First-principles data

dissociation of adsorbed Rh(CF3C(O)CC(CF3)O) into Rh* and CF3C(O)CC(CF3)O* on Rh(100) by rev-vdW-DF2 (remark: this method missed its lab check; a bond is so stretched that an adsorbate may be little more than its pieces; a ligand is bound by another atom than usual) -> reaction barrier measured from the adsorbed reactant 0.71 eV
reaction Ru(cymene)(chd)* → Ru(cyclo[C(CH(CH2)(CH3))CHCHC(CH3)CHCH])(chd)* + H* on Ru(10-15) precovered with 5.9 O per nm², 1.69 nm² cell, chd: 1,3-cyclohexadiene, cymene: p-cymene by optB88-vdW//rev-vdW-DF2 (remark: the same calculation in rev-vdW-DF2 missed its lab check on clean surfaces' barriers; the layer rearranges into a higher form than its reference, and a lower one may exist; an adsorbate's ring lies on the surface, and has nearly left its metal; an adsorbed state may be short-lived; it may split as it lands; the search may have missed a lower arrangement of the layer) -> reaction barrier measured from the adsorbed reactant 0.66 eV